First-principles data

gaseous ScCl2(OSiMe3), name: dichloro(trimethylsiloxo)scandium; PBE0-D3(BJ)//ωB97X-D3(BJ) (remark: not checked against measurements); IE_v: 9.93 eV; adiabatic ionization potential: 9.19 eV; EA (vertical): 1.11 eV; adiabatic EA: 1.39 eV; anion vertical detachment energy: 1.74 eV
gaseous V(O)Et3, name: triethyloxovanadium; r²SCAN-D4//ωB97X-D3(BJ) (remark: not checked against measurements); IE_v: 8.87 eV; adiabatic ionisation energy to the rearranged cation: 6.61 eV; EA (vertical): 0.45 eV; adiabatic EA: 1.11 eV; anion vertical detachment energy: 1.50 eV
gaseous TiF4(OH2), name: aquatetrafluorotitanium; CCSD(T)//ωB97X-D3(BJ) (remark: not checked against measurements); IE_v: 14.02 eV; EA (vertical): 0.33 eV; electron affinity (adiabatic, anion in loosely held pieces): 1.62 eV
gaseous CoCp(PH3), name: (cyclopentadienyl)(phosphine)cobalt; CCSD(T)//ωB97X-D3(BJ) (remark: not checked against measurements); IE_v: 6.63 eV; adiabatic ionization potential: 6.46 eV
gaseous PH(NEt2)2, name: bis(diethylamino)phosphine; B2GP-PLYP-D3(BJ)//ωB97X-D3(BJ) (remark: not checked against measurements); IE_v: 7.81 eV; adiabatic ionization potential: 6.94 eV
gaseous CuCp(NH3), name: ammine(cyclopentadienyl)copper; CCSD(T)//ωB97X-D3(BJ) (remark: not checked against measurements); IE_v: 6.96 eV; adiabatic ionization potential: 6.84 eV
gaseous SbCl3(py), name: trichloro(pyridine)antimony; CCSD(T)//ωB97X-D3(BJ) (remark: not checked against measurements); IE_v: 9.37 eV; adiabatic ionization potential: 8.64 eV; EA (vertical): 0.15 eV
gaseous NbF5(NH3), name: amminepentafluoroniobium; CCSD(T)//ωB97X-D3(BJ) (remark: not checked against measurements); IE_v: 13.50 eV; ionization energy (adiabatic, cation in loosely held pieces): 10.61 eV; EA (vertical): 0.53 eV; adiabatic EA: 1.34 eV; anion vertical detachment energy: 2.03 eV